crystal & case & functional & remark & Ta 4f7/2 chemical shift referenced to the substrate's own Ta 4f7/2 line [eV] \\
\hline
distorted, bare (100) slab of cubic TaN & surface Ta atom (bonded to 5 N, and to O and N of the adsorbate; 0.2 Å below the adsorbate-free surface's top heavy atom) beside intact adsorbed N2O, coverage 0.65 per nm² & PBEsol ΔSCF on r2SCAN+rVV10 geometries & its lab check passed, but had no case like this; the thin slab distorts; the surface is metastable, as it has a lower form; the slab is probably too thin, so it may be 0.4 eV off; at best metastable, as a reacted form is lower & 0.53 \\